Computed values

With HISS, we obtain for TaNb2Pt3Al6 (Cmmm) (remark: doubtful: the cell and its end members may not have kept one structure) an excess enthalpy over a mechanical mixture of P4/mmm NbPtAl2 and P4/mmm TaPtAl2 of 0.665 meV atom⁻¹.